In the lab, FeP4 (monoclinic, P21/c) shows a band gap of 0.32 eV (300 K, thermal gap, twice the resistivity activation energy, resistivity vs temperature). HSE06 predicts that high-pressure orthorhombic iron tetraphosphide has a calculated E<sub>gap</sub> of 1.85 eV. r²SCAN predicts that K<sub>2</sub>Mn<sub>3</sub>S<sub>4</sub> [P2/c] has a magnetic moment of 0.00 μB per atom. r²SCAN predicts that La<sub>3</sub>Mg<sub>7</sub>Tl<sub>4</sub> [Immm] has a formation enthalpy of -0.30 eV atom⁻¹. rev-vdW-DF2 predicts that Bi<sub>2</sub>OSe<sub>2</sub> [P4/nmm] has a calculated density of 8.08 g cm⁻³ and an energy above the lowest-energy combination of other phases of 36 meV per atom. r2SCAN+rVV10 gives InTa<sub>7</sub>O<sub>19</sub> [P-6c2] a calculated E<sub>gap</sub> of 2.68 eV. r²SCAN predicts that Ti<sub>2</sub>MoB<sub>6</sub> [P6/mmm] has a mean atomic volume of 8.6 Å^3/atom. the bands' velocities (r2SCAN, with PBEsol's spin-orbit correction) predicts that BiIn<sub>3</sub>Te<sub>2</sub> [I4/mmm] has a r²SCAN intraband plasma frequency with spin-orbit coupling correction, if any of 5.28 eV. r2SCAN+rVV10 predicts that La<sub>3</sub>GaO(110) surface [Pm-3m] has an E<sub>vac</sub> − E<sub>F</sub> of 2.56 eV. HSE06 gives Mg2NiTa2O8 [C2/c] a calculated E<sub>gap</sub> of 4.92 eV. r2SCAN+rVV10 gives LiPF<sub>6</sub>·3H<sub>2</sub>O [P6<sub>3</sub>mc] a magnetic moment of 0.00 μB per atom. r²SCAN gives SrSnTeO<sub>6</sub>(0001) surface [P312] a γ<sub>surf</sub> of 0.90 J/m^2. HSE06 predicts that Sr3Al2P4 [C2/c] has a calculated E<sub>gap</sub> of 1.95 eV. r2SCAN+rVV10 with independent particles and HSE06's gap predicts that Cs2LiTaTe4 [Fddd] has a spread in the absorption edge across light polarizations of 0.52 eV, an IPA optical dielectric constant of 5.43, a photovoltaic efficiency limit for an absorber thickness of 500 nm of 17.4 % and an optical absorption coefficient α at 589 nm of 0.28 per μm. r²SCAN predicts that Mg<sub>4</sub>CdSe<sub>5</sub> [Cmc2<sub>1</sub>] has a mean atomic volume of 26.8 Å^3/atom. DD-RSH-CAM with spin-orbit coupling gives YAl<sub>3</sub>N<sub>4</sub> [Cm] a calculated DD-RSH-CAM direct–fundamental gap difference E<sub>g</sub>,dir − E<sub>g</sub> of 0.57 eV. r²SCAN gives Zr<sub>4</sub>N [Cmce] a magnetic moment of 0.00 μB per atom. vdW-DF-cx gives Th<sub>2</sub>C [R-3m] a calculated E<sub>gap</sub> of 0.00 eV. r²SCAN predicts that ScPd2In4 [P4/mmm] has a formation enthalpy of -0.58 eV atom⁻¹. r²SCAN gives CaTiAs<sub>2</sub> [R-3m] a magnetic moment of 0.00 μB per atom. r²SCAN gives BiAl2S4 [P4/nnc] a calculated density of 3.75 g cm⁻³, an energy above the lowest-energy combination of other phases of -41 meV per atom and a crystal binding energy relative to isolated atoms of 4.07 eV atom⁻¹. r²SCAN gives Y6IrS5 [C2/m] a ρ<sub>ph</sub>(300 K) along the best-conducting direction (r2SCAN) of 104.70 micro-ohm cm. DD-r2SCANH with spin-orbit coupling predicts that stannite CuZn<sub>2</sub>InS<sub>4</sub> has a DD-r2SCANH minimum direct gap minus fundamental gap of 0.00 eV. r2SCAN+DMFT at 600 K with a fixed double counting, paramagnetic, with an assumed rate for phonons gives ErFe4Al8 [I4/mmm] a DMFT resistivity at 600 K of 107 micro-ohm cm. r²SCAN predicts that ZrNb<sub>2</sub>AlC<sub>2</sub> [P6<sub>3</sub>/mmc] has a calculated density of 6.44 g cm⁻³, an energy above the lowest-energy combination of other phases of 3 meV per atom, a crystal binding energy relative to isolated atoms of 6.96 eV atom⁻¹ and a DOS at E<sub>F</sub> of 0.25 per eV per atom. r2SCAN+U predicts that low-temperature trivanadium pentoxide has a calculated Kane energy at the minimum direct band gap of 0.00 eV, a calculated absorption onset offset E<sub>onset</sub> − E<sub>g</sub> of 0.17 eV, an optical anisotropy Δn (589 nm) of 0.206 and a RI at 589 nm of 2.01. r²SCAN predicts that Tc<sub>5</sub>Si<sub>3</sub>(100) surface [I4/mcm] has a γ<sub>surf</sub> of 2.32 J/m^2. r2SCAN+rVV10 gives SrSbBr [C2/m] a magnetic moment of 0.00 μB per atom. r²SCAN predicts that L21 ScPd<sub>2</sub>Al has a formation enthalpy of -0.96 eV atom⁻¹. a fit to the RPA's screening (on r2SCAN's bands) predicts that 14H-silicon carbide has an inverse screening radius of 1.42 Å⁻¹. r2SCAN+U gives BaCu<sub>3</sub>O<sub>4</sub> [Pm-3n] a magnetic moment of 0.00 μB per atom. r2SCAN+rVV10 gives Sc<sub>3</sub>Si<sub>2</sub> [P4/mbm] (remark: the magnetic order is undecided) a maximum local magnetic moment of 0.14 Bohr magnetons, a saturation magnetic polarisation J<sub>s</sub> of 0.07 T, an absolute spin polarisation at the Fermi level of 7 % and a magnetic energy difference ΔE = E<sub>other</sub> − E<sub>FM</sub> (lowest-energy other order) of 2 meV per magnetic atom. r²SCAN gives Li<sub>5</sub>Cu<sub>2</sub>Ni<sub>3</sub>O<sub>10</sub> [P-1] an elastic shear modulus of 80 GPa and a Young's modulus of 201 GPa.